Simulation summary

compound  space group  system  functional  remark  incompressibility [GPa]
ordered W0.5Mo0.5O3  R3m, no. 160  -  AM05  -  141
Al3As2N  Cmc21  -  PET-OMat-S+D3(BJ) (machine-learned potential)  -  102
Ti4CoIrAl4  P-1  -  SevenNet-l3i5 (machine-learned potential)  -  141
BaLi2AsP  I4mm, no. 107  -  PET-MAD-S 1.6 (machine-learned potential)  -  43
zirconium vanadium sulfide (ZrVS4)  P2/m, no. 10  -  r2SCAN+D3(BJ)  -  39
ZnCaC2N4  R-3m, no. 166  1/1 SL  PET-OMat-S (machine-learned potential)  -  82
Pt-Rh compound PtRh5  P-62m, no. 189  -  PET-OMat-S (machine-learned potential)  -  252
Al4HfTiO10  Amm2  -  HSE06  -  190
nickel vanadium oxide (NiV2O6)  C2/m, no. 12  -  GGA-PBEsol  -  64
ordered Hf0.5Zr0.5RuAs  P-4m2, no. 115  -  GGA-PBEsol  -  164
barium strontium arsenide (BaSr2As2)  P-3m1, no. 164  -  GGA-PBEsol  -  31
Ca-Cu-Ag compound Ca8Cu3Ag  P422, no. 89  -  GGA-PBEsol  -  32
ordered Rb0.5K0.5TlAg2Te2  C2/m, no. 12  -  GGA-PBEsol  -  30
IrAgCu2  Pmm2  -  GGA-PBEsol  -  193
Ca-Ag-Au-Ga compound Ca6AgAuGa4  I4/mmm, no. 139  -  PET-OMat-S (machine-learned potential)  -  39
rock-salt VC  -  -  r²SCAN  -  322
V2TiS5Te  P3m1  -  rVV10  -  46
As3PSe6  Pm, no. 6  -  PET-OMat-S+D3(BJ) (machine-learned potential)  -  31
Mg-La-Cu-Ga compound MgLaCuGa2  I-4m2, no. 119  -  MACE-MPA-0 (machine-learned potential)  -  60
Ca2BiI  R-3m  -  PET-OMAD-S (machine-learned potential)  -  25
scandium gallium nitride (Sc3GaN)  P63/mmc, no. 194  -  GGA-PBEsol  -  90
yttrium selenide (Y2Se3)  R-3c, no. 167  -  HSE06  -  63
Ir-Ni compound IrNi  Pm-3m, no. 221  -  HSE06  doubtful: a missing or small moment may come from starting with too little spin, or none  314
Ti-W-Cu compound Ti5WCu2  I4/mmm, no. 139  -  PET-OMat-S (machine-learned potential)  -  127
SrRh2As2  I4/mmm  -  r²SCAN  -  86
GaBN2  Cm, no. 8  -  PET-OMAD-S (machine-learned potential)  -  251
Zr-W-Ti compound Zr2WTi3  R-3m, no. 166  -  HSE06  -  129
CsMgZnBO3Br2  R3  -  SevenNet-l3i5 (machine-learned potential)  -  25
In2Ni4Co2BC  I4/mmm, no. 139  -  GGA-PBEsol  -  203
V-Cr compound V5Cr  P4/mmm, no. 123  -  PET-OMat-S (machine-learned potential)  doubtful: the cell is unstable against strain in DFT  178
Ga2AlP2As  P3m1  -  GFN1-xTB (tight binding)  -  62
lutetium vanadium nitride (LuVN2)  P63/mmc, no. 194  -  PET-MAD-S 1.6 (machine-learned potential)  -  227